compacted SiO2 glass, reaction Si-O + NH3 → Si-NH2 + H-O of one molecule with one Si-O bond, at one 1.62 Å bond picked as typical, with the attacked Si bonded to 4 O, and the leaving O to 2 Si at an angle of 137° to the bond
functional: r2SCAN on r2SCAN+rVV10 geometries
remark: barely checked against measurements; the glass is a bond-switching model; other bonds change too; probably about 0.2 eV too low, to judge by coupled cluster on molecules; includes the molecule's move from another atom, where it may react more easily; the attacked bond doesn't fully break
barrier height from the molecule's lowest-energy configuration adjacent to the bond: 2.36 eV

(2×1) Ge(100) with one hydrogen atom chemisorbed on each atom of the surface dimers, etch step (*Ge)2(*GeH)Ge(CH3) + H2O(g) → (*Ge)2Ge(CH3)(OH) + *GeH2 (H2O breaking the Ge-Ge dimer bond), 1.28 nm² cell
functional: rev-vdW-DF2//r2SCAN+rVV10
remark: r2SCAN+rVV10 missed its lab check on barriers
intrinsic activation barrier (referenced to the adsorbed reactants): 1.25 eV
ΔE‡ measured from the separated reactants: 1.04 eV
E_a (reverse): 0.90 eV
overall activation energy (maximum energy increase from any state to any subsequent state): 1.25 eV